Compound & Space group & Case & Method & Remark & Result \\
\hline
CaTi$_2$O$_4$ & Cmcm, No. 63 & Ga$_{\mathrm{Ti}}$ defect, substituted fraction x = 1/12 & AM05 & - & near-Fermi-level density of states (DOS, window half-width ≈ 0.4 eV) 0.417 states/eV per atom \\
CaRuB & P4/nmm, No. 129 & (1 0 0) surface plane, 9.9-Å-thick slab & DFT (PBEsol) & - & near-Fermi-level density of states (DOS, window half-width ≈ 0.2 eV) 0.570 states/eV per atom \\
Ca$_3$Ni$_2$Sn$_4$ & C2/m, No. 12 & - & r2SCAN meta-GGA & - & formation energy from the elements -0.54 eV/atom \\
InSb$_2$Te$_4$ & R-3m, No. 166 & two-dimensional crystal, 1-layer & rev-vdW-DF2 & - & formation energy from the elements -0.10 eV/atom \\
RhCo & P3m1 & - & DFT (PBEsol) & - & formation energy from the elements 0.08 eV/atom \\
Ba6Mg2In & Fmmm & - & HSE06 hybrid DFT & - & near-Fermi-level density of states (DOS, window half-width ≈ 0.4 eV) 0.870 states/eV per atom \\
CoNi$_3$ & Imm2, No. 44 & (1 0 0) surface plane, 4.9-Å-thick slab & DFT-LDA & - & magnetization M 0.97 μB per atom \\
Sr$_2$Ag$_2$ZrSe$_2$S$_3$ & C2/m, No. 12 & - & r2SCAN meta-GGA & - & formation energy from the elements -1.51 eV/atom \\
InGa$_3$TeSe$_3$ & Cm, No. 8 & two-dimensional crystal, 2L & PBEsol+D3(BJ) & - & calculated electronic band gap 0.87 eV \\
Sc$_4$Ge$_2$Sb & I-42d, No. 122 & Bi$_{\mathrm{Sb}}$ defect, substituted fraction x = 1/4 & SCAN+rVV10 & doubtful: it includes the strain energy of another functional's geometry & energy of substitution 0.51 eV \\
InSb$_4$Te$_7$ & P-3m1, No. 164 & - & rev-vdW-DF2 & - & near-Fermi-level density of states (DOS, window half-width ≈ 0.4 eV) 0.281 states/eV per atom \\
Sn$_3$Si$_5$CGe$_7$ & Cm, No. 8 & - & HSE06 hybrid DFT & - & near-Fermi-level density of states (DOS, window half-width ≈ 0.4 eV) 0.046 states/eV per atom \\